DFT results

Compound	Case	Method	Remark	Free-surface segregation energy from a substitutional site in bulk NiSi2 (negative if bound), solute on the NiSi2 fracture surface [eV]
substitution of Si by Cl at the coincidence interface formed by the Si-terminated (111) surface of NiSi2 and the Ta-terminated (0001) surface of WC-type TaN	one solute atom per 0.88 nm², matched at 7:12 surface cells, rotated by 10.9°, TaN strained by -1% and -1%	r2SCAN meta-GGA	not checked against measurements; an idealized interface, with no sites tried inside the TaN; the host has moments that may be an artifact; the conductor would break within itself first	-3.08